Calculations on MoCl5 adsorbed on a full inhibitor layer of pivalic acid (bound by tBuCOOH → C5H9O2* + ½ H2; 3.9 per nm²), less one molecule per cell, on bare TiN(100) (1.78 nm² cell) with r2SCAN+rVV10 (remark: the adsorbed precursor is ionized, so this holds only at about one per cell) yield a shortest Cl–H distance between the molecule and an inhibitor (Cl in the molecule, H in the inhibitor) of 2.71 Å, a Mo height of the precursor above the pristine layer's top heavy atom of 2.9 Å and a net QTAIM (Bader) charge of the adsorbed species of -0.77 e.

With HSE06-D3(BJ)//r2SCAN+rVV10, we obtain for the reaction H* + H* → H2(g) (recombinative desorption) at neighbouring atoms of two dimers in one row (Si-H and Ge-H) on otherwise clean Si0.75Ge0.25(001)-2×1, strained to the lattice of Si (−1.0%) (2.36 nm² cell) (remark: r2SCAN+rVV10 missed its lab check on barriers; one random arrangement of the alloy) a forward activation energy of 1.68 eV and an activation energy of the reverse reaction starting from the adsorbed products of 0.54 eV.

With harmonic transition-state theory on RPBE//rev-vdW-DF2, we obtain for the elementary step N2_ads → 2 N_ads at the Al-terminated RuAl(100) surface a log10 of the reverse rate constant in s⁻¹ at 300 °C, per site at unit coverages of -2.8 and a log10 of the reaction probability per incident gas molecule at 300 °C of -14.4.

Calculations on Se substituting for As at the (111) coherent twin boundary in GaAs (gallium(III) arsenide) (space group F-43m) (rotation twin, charge state +1, relative to the same bulk site on the lower-energy side of the polar boundary) with HSE06 on r2SCAN geometries (VASP) (remark: not checked against measurements; uncertain by about 0.005 eV from the potential step across the fault) yield an E_site at d = 1.2 Å from the fault center (cation-face side, hexagonal layer) of -0.022 eV and a segregation energy E_seg (negative if favorable) in locally cubic stacking, 2.1 Å from the fault center on the anion-face side of -0.004 eV.